interstitial H in amorphous In-Si oxide (In:Si = 14:1), charge -1, with H bonded to In at 1.85 Å, In at 1.86 Å, and 2.41 Å from the nearest O
functional: r2SCAN
remark: a learned potential made the glass; this method's wavenumbers just missed their lab check
highest harmonic wavenumber of H: 1750 cm-1
Bader charge of H: -0.46 e